Computed values

We ran r2SCAN meta-GGA on Mn2GeAs3 (Cc) and found that its ΔH_f is -0.17 eV per atom.